First-principles data

## Si<sub>2</sub>Te (space group P-1, no. 2)
r2SCAN+D4 results
layer exfoliation energy: 20.1 meV Å⁻²
exfoliation energy per unit area without the van der Waals term: 8.63 meV Å⁻²